First-principles data

HfSi4Ti3 (space group Pm), +2.25% shear, axes [100] and [010]
functional: PBE
density of electronic states g(E) within roughly 0.4 eV on either side of the Fermi level: 0.392 states/eV per atom

Nb2Se6Zn (space group P42/mnm), under an applied pressure of 2 GPa
functional: PBEsol
density of electronic states g(E) within roughly 0.4 eV on either side of the Fermi level: 0.494 states/eV per atom

MoReS8W2 (space group P3m1), +1.5% shear, axes [1-100] and [0001]
functional: rVV10
density of electronic states g(E) within roughly 0.4 eV on either side of the Fermi level: 0.314 states/eV per atom
E_strained − E_unstrained: 0.200 meV per atom
shear stress τ: 0.226 GPa

Hf3O8W (space group Pmmm), +2% (001) biaxial strain
functional: PBEsol
remark: doubtful: the average over energy may be far from the value at the Fermi level itself, and can even change the other way
density of electronic states g(E) within roughly 0.4 eV on either side of the Fermi level: 0.411 states/eV per atom

GeSb7Zr4 (space group Pm), -1.6% (001) biaxial strain
functional: r2SCAN
density of electronic states g(E) within roughly 0.4 eV on either side of the Fermi level: 0.254 states/eV per atom
E_strained − E_unstrained: 7.729 meV per atom
average of the two in-plane principal stresses (tension taken as positive): -3.309 GPa

Au2CuSn3 (space group Cm), -3% (010) biaxial strain
functional: PBEsol
density of electronic states g(E) within roughly 0.4 eV on either side of the Fermi level: 0.358 states/eV per atom
E_strained − E_unstrained: 15.68 meV per atom
average of the two in-plane principal stresses (tension taken as positive): -4.174 GPa

HfN3TiZr (space group P-3m1), ordered, space group P-3m1, 33% unlike pairs
functional: PBE
density of electronic states g(E) within roughly 0.4 eV on either side of the Fermi level: 0.338 states/eV per atom

Ag5Hg (space group P3m1)
functional: PBEsol
density of electronic states g(E) within roughly 0.4 eV on either side of the Fermi level: 0.274 states/eV per atom

Cl6CrK3Na (space group R-3m)
functional: LAK
density of electronic states g(E) within roughly 0.4 eV on either side of the Fermi level: 0.241 states/eV per atom
spin polarization near the Fermi level: 100 %
highest spin magnetic moment among all atomic sites: 3.757 Bohr magnetons

N6TiZr5 (space group C2/m), +1.5% [001] uniaxial strain
functional: LDA
density of electronic states g(E) within roughly 0.4 eV on either side of the Fermi level: 0.348 states/eV per atom
E_strained − E_unstrained: 2.915 meV per atom
σ (uniaxial, tension positive): 5.584 GPa

elemental silicon (space group Pm-3m)
functional: PBE
remark: doubtful
density of electronic states g(E) within roughly 0.4 eV on either side of the Fermi level: 0.445 states/eV per atom

AsIW (space group Pm), -4.5% (001) biaxial strain, out-of-plane dimension fixed
functional: rev-vdW-DF2
density of electronic states g(E) within roughly 0.4 eV on either side of the Fermi level: 0.489 states/eV per atom
E_strained − E_unstrained: 54.96 meV per atom
average of the two in-plane principal stresses (tension taken as positive): -9.500 GPa